LiI (lithium iodide) (space group P63/mmc, No. 194) by PET-OMAD-S (machine-learned potential) → total energy with respect to the NaCl-type structure 0.45 meV atom⁻¹
PbS (space group F-43m) by PET-OMAD-S (machine-learned potential) → total energy with respect to the NaCl-type structure 236.1 meV atom⁻¹